Calculated properties

We ran GGA-PBEsol on Zn<sub>5</sub>MgS<sub>6</sub> in C222 and found that its calculated smallest direct gap is 2.244 eV.

We ran r²SCAN on IrFe<sub>6</sub>Si in R-3m (using the Fe<sub>6</sub>IrGa cell parameters) and found that its net moment is 2.16 μB/atom.

We ran PET-OMat-S (machine-learned potential) on strontium boride in Pm-3m (uniaxial strain ∥ [110]: -0.75%) and found that its lowest optical phonon at the zone centre (negative if imaginary) is 164.2 cm⁻¹.

Measurements on Pd2Ti (MoSi2 type, I4/mmm) at ambient pressure find a = 3.24, c = 8.48 Å. When Pd<sub>2</sub>Ti in I4/mmm (at 5 gigapascals) is calculated with r²SCAN, the lattice constant a is 3.220 Å, the lattice constant c is 8.612 Å, the density is 9.695 g/cm³, the mean distance to the nearest neighbour is 2.651 Å, the shortest distance from Ti to its first shell of neighbours is 2.651 Å and the longest distance from Ti to its first shell of neighbours is 3.220 Å.

When Cu3Se2 in R32 (at 16 GPa) is calculated with GGA-PBEsol, the density of states within about 0.2 eV of the Fermi level is 0.734 states/eV per atom.

We ran HISS+SOC on Nb2SSeTe2 in No. 156 (-0.5% isotropic strain within the (0001) plane) and found that its density of states within about 0.4 eV of the Fermi level is 0.468 states/eV per atom.

We ran AM05 on LiAgIn2Se4 in I-4 and found that its hole mass (harmonic mean over directions) is 0.415 m_e.

When Ba2TiSnO6 in P4/mmm is calculated with GLLB-SC, the mean electron mass is 0.44 m_e.

We ran EAM (force field) on Ni<sub>2</sub>Pd<sub>3</sub>CoFe<sub>2</sub> in R3m and found that its bulk modulus is 160 GPa.

We ran r²SCAN on Ni<sub>3</sub>Pt<sub>2</sub>Mo<sub>3</sub>Mn<sub>2</sub> in P4/mmm ((110) plane strained biaxially by +1%) (remark: doubtful: the cell isn't fully relaxed) and found that its volume is 13.8 Å³/atom.

When In<sub>3</sub>NiCo<sub>2</sub> in I4/mmm (I4/mmm configuration, 67% heteroatomic pairs) is calculated with MACE-MPA-0 (machine-learned potential), the volume is 15.4 Å³/atom.

We ran r²SCAN-L on Al<sub>4</sub>Ga<sub>2</sub>InN<sub>7</sub> in R3m and found that its mean electron mass is 0.30 m_e.

When AlGaNSb in Pmc2<sub>1</sub> is calculated with r²SCAN, the density of states within about 0.4 eV of the Fermi level is 0.178 states/eV per atom.

When CrPt5 in Pm (+2.4% uniaxial strain along [010]) is calculated with GGA-PBEsol, the density of states within about 0.4 eV of the Fermi level is 1.236 states/eV per atom, the largest spin moment on one atom is 2.529 μB, the energy relative to the unstrained cell is 7.152 meV/atom and the uniaxial stress, positive in tension is 6.400 GPa.

When RuFe<sub>2</sub>Cr in I4/mmm is calculated with LDA, the density of states within about 0.2 eV of the Fermi level is 1.227 states/eV per atom, the mean Fermi velocity is 3.246 10⁵ m/s, the spin polarisation near the Fermi level is -27.00 % and the largest spin moment on one atom is 0.628 μB.

We ran rev-vdW-DF2 on AlNiCl<sub>6</sub> in C2/m ((100) plane strained biaxially by +1.5%) and found that its volume is 21.8 Å³/atom.